(100) tetragonal HfO2 surface [P42/nmc, #137], slab thickness = 3.6 Å
functional: LDA
electron affinity χ: 2.73 eV
expt.: HfO2 (phase not stated): electron affinity 2.5 eV

(010) orthorhombic MgSiSb2 surface [Pna21, #33], slab thickness = 13.5 Å
functional: PBE+D3(BJ)
electron affinity χ: 3.94 eV

(11-20) LiNbO3-type ZnGeO3 surface, slab thickness = 10.2 Å
functional: HSE06@PBE
electron affinity χ: 5.73 eV

(100) tetragonal Zn5SeTe4 surface [I-4, #82], slab thickness = 18.9 Å
functional: GGA-PBEsol
electron affinity χ: 4.10 eV

Zn2STe [P3m1], (11-20) surface, 8.1 Å film
functional: HSE06@PBE
electron affinity χ: 3.13 eV

(110) thortveitite-type Cd2As2O7 surface, slab thickness = 5.5 Å
functional: PBE+D3
remark: doubtful: the cell's symmetry or starting geometry may have kept it from a lower structure
electron affinity χ: 5.44 eV

GeSb2Se4, isolated sheet
functional: vdW-DF-C09
remark: doubtful
electron affinity χ: 4.86 eV

(11-20) rhombohedral GaAlPSb surface [R3m, #160], slab thickness = 8.3 Å
functional: LDA
electron affinity χ: 4.13 eV

(010) monoclinic GeSi2N4 surface [P21/m, #11], slab thickness = 7.4 Å
functional: HSE06@PBE
electron affinity χ: 4.49 eV

(001) rock-salt AgCl surface, slab thickness = 21.8 Å
functional: GGA-PBEsol
electron affinity χ: 4.54 eV
expt.: AgCl (Fm-3m): electron affinity 3 eV

CdZnTe2 [I-42d], (110) surface, 8.9 Å film
functional: HSE
electron affinity χ: 3.24 eV

(111) vacancy-ordered double perovskite Cs2TeCl6 surface, slab thickness = 6.2 Å
functional: r²SCAN
electron affinity χ: 3.19 eV

Bi2Sb2SeSTe4, isolated sheet
functional: r²SCAN
remark: doubtful
electron affinity χ: 3.97 eV

InGaAs2 [P3m1], (11-20) surface, 10.4 Å film
functional: r²SCAN+rVV10
electron affinity χ: 3.98 eV

(11-20) trigonal CdZn2SSe2 surface [P3m1, #156], slab thickness = 6.0 Å
functional: PBEsol+D3
electron affinity χ: 3.54 eV

Li2SiO3 [Cmc21], (110) surface, 9.3 Å film
functional: PBEsol+D3
electron affinity χ: 1.34 eV

Pb2SSe [R-3m], (11-20) surface, 4.2 Å film
functional: GGA-PBE
electron affinity χ: 3.14 eV

(11-20) rhombohedral Pb2SeTe surface [R-3m, #166], slab thickness = 4.4 Å
functional: GGA-PBE
electron affinity χ: 3.42 eV

(11-20) CuPt-ordered InGaSb2 surface, slab thickness = 11.4 Å
functional: PW91
electron affinity χ: 4.13 eV

(010) orthorhombic Zn5SSe3Te surface [Imm2, #44], slab thickness = 8.0 Å
functional: GGA-PBEsol
electron affinity χ: 3.76 eV

(100) tetragonal Si3CGe2 surface [I-4m2, #119], d_slab = 7.3 Å, hydrogen termination
functional: GGA-PBEsol
electron affinity χ: 3.71 eV

orthorhombic WMoO6 [Pmc21, #26], isolated sheet, thickness 1 layer
functional: GGA-PBE
remark: doubtful
electron affinity χ: 7.67 eV

rhombohedral MoS2, isolated sheet, 2L
functional: LDA
remark: doubtful
electron affinity χ: 4.32 eV
expt.: MoS2 (P63/mmc): electron affinity 4 eV

ZrSnSe4 [Imma], (110) surface, 5.4 Å film
functional: MS2
electron affinity χ: 4.84 eV